H-saturated Si(100)-(2×1) dimer surface, one H per dimer atom, reaction Si-H* + Hf(NEtMe)4 → Si-NEtMe* + HfH(NEtMe)3 (ligand's swap with surface hydrogen), A = 1.18 nm² per surface cell by r2SCAN+rVV10 (remark: crowded by its periodic images) → Si-N distance at the transition state (a bond that the reaction forms) 2.42 Å, Hf-H distance at the transition state (a bond that the reaction forms) 2.28 Å, Si-H distance at the transition state (a bond that the reaction breaks) 1.53 Å, Hf-N distance at the transition state (a bond that the reaction breaks) 2.14 Å, lower bound on the transition state's imaginary frequency 104 cm-1
(110) face of tungsten with a half monolayer of atomic oxygen adsorbed in threefold hollow positions (2×1 periodicity), reaction SiMe3(NMe2) → SiMe3* + NMe2* (SiMe3(NMe2) = (dimethylamino)trimethylsilane), A = 1.13 nm² per cell by r2SCAN+rVV10 → Si-N distance at the transition state (a bond that the reaction breaks) 2.21 Å, lower bound on the transition state's imaginary frequency 66 cm-1
(110)-oriented Mo surface carrying 50% of a monolayer of O in threefold hollows with 2×1 ordering, reaction SiMe3(NMe2) → SiMe3* + NMe2* (dissociative adsorption), A = 1.12 nm² per surface cell by r2SCAN+rVV10 → Si-N distance at the transition state (a bond that the reaction breaks) 2.18 Å, lower bound on the transition state's imaginary frequency 52 cm-1
α-cristobalite SiO2(101) terminated by 4.9 non-geminal single silanol groups per nm², reaction O-SiH3* + NH3 → O-SiH2(NH2)* + H2 (co-reactant's ligand exchange; following O-H* + SiH3(NiPr2) → O-SiH3* + HNiPr2; the grafted Si is bonded to one O of the surface), A = 1.63 nm² per surface cell by r2SCAN+rVV10 → Si-N distance at the transition state (a bond that the reaction forms) 1.86 Å, H-O distance at the transition state (a bond that the reaction forms) 1.63 Å, H-H distance at the transition state (a bond that the reaction forms) 0.99 Å, N-H distance at the transition state (a bond that the reaction breaks) 1.06 Å, O-H distance at the transition state (a bond that the reaction breaks) 1.23 Å, Si-H distance at the transition state (a bond that the reaction breaks) 1.96 Å
adsorbate-free TiN(100), reaction SiMe2(NMe2)2 → SiMe2(NMe2)* + NMe2* (dissociative adsorption), A = 1.16 nm² per surface cell by r2SCAN+rVV10 (remark: crowded by its periodic images) → Si-N distance at the transition state (a bond that the reaction breaks) 2.31 Å, lower bound on the transition state's imaginary frequency 81 cm-1
a-Si3N4 slab terminated by NH2 (4.3 nm⁻²) and NH (4.3 nm⁻²), reaction N-H* + Si2Cl6 → N-Si(SiCl3)Cl2* + HCl, A = 1.16 nm² per cell by r2SCAN+rVV10 (remark: one patch of a glass that a learned potential made; the slab has a lower form) → Si-N distance at the transition state (a bond that the reaction forms) 1.82 Å, N-H distance at the transition state (a bond that the reaction breaks) 1.28 Å, Si-Cl distance at the transition state (a bond that the reaction breaks) 2.27 Å, lower bound on the transition state's imaginary frequency 1022 cm-1, zero-point correction to the transition-state energy (relative to the separated reactants) -0.02 eV
clean (0001) surface of ruthenium, reaction SiMe2(tBu)(NMe2) → SiMe2(tBu)* + NMe2* (SiMe2(tBu)(NMe2) = (tert-butyl)(dimethylamino)dimethylsilane), A = 1.01 nm² per cell by r2SCAN+rVV10 (remark: crowded by its periodic images) → Si-N distance at the transition state (a bond that the reaction breaks) 2.07 Å, lower bound on the transition state's imaginary frequency 60 cm-1
model ruthenium native oxide, disordered RuO2 on Ru(0001), OH density 3.8 per nm², reaction SiMe2(NMe2)2 → SiMe2(NMe2)* + NMe2* (SiMe2(NMe2)2 = bis(dimethylamino)dimethylsilane), A = 1.57 nm² per cell by r2SCAN+rVV10 (remark: one patch of a glass that a learned potential made) → Si-N distance at the transition state (a bond that the reaction breaks) 2.32 Å, lower bound on the transition state's imaginary frequency 169 cm-1
uncovered Cu(110) surface, reaction SiMe3(NMe2) → SiMe3* + NMe2* (dissociative adsorption), A = 1.08 nm² per surface cell by r2SCAN+rVV10 → Si-N distance at the transition state (a bond that the reaction breaks) 2.26 Å, lower bound on the transition state's imaginary frequency 212 cm-1
bare Pt(111), reaction SiMe3(NMe2) → SiMe3* + NMe2* (dissociative adsorption), 1.07 nm² cell by r2SCAN+rVV10 (remark: its electronic state is in doubt) → Si-N distance at the transition state (a bond that the reaction breaks) 2.23 Å, lower bound on the transition state's imaginary frequency 88 cm-1
4H-SiC(0001), with one H on each top Si atom, reaction Si-H* + SiMe3(NMe2) → Si-NMe2* + SiHMe3 (SiMe3(NMe2) = (dimethylamino)trimethylsilane), 0.98 nm² cell by r2SCAN+rVV10 (remark: on the hexagonally stacked one of this polytype's two terraces) → Si-N distance at the transition state (a bond that the reaction forms) 2.03 Å, Si-H distance at the transition state (a bond that the reaction forms) 1.82 Å, Si-H distance at the transition state (a bond that the reaction breaks) 2.03 Å, lower bound on the transition state's imaginary frequency 187 cm-1